formula	space group	method	remark	alloy formation enthalpy from the P-4m2 parent compounds NbZrO4 and NbSnO4 [meV/atom]
Nb2ZrSnO8	I-42m	MACE-MPA-0 (machine-learned potential)	doubtful: the cell and its end members may not have kept one structure	-18.42